First-principles data

We ran r2SCAN on Rb2TlGe3F9 [P3m1] and found that its E_form is -2.42 eV per atom.

When CaAuZn [Pnma] is calculated with r2SCAN, the E_form is -0.66 eV per atom.